formula  case  theory  remark  bond dissociation energy D_0 [eV]
the gas-phase dissociation nBuSH → CH2CH2SH + C2H5  parent molecule: 1-butanethiol  ωB97M-V//ωB97X-D3(BJ)  not checked against measurements  3.69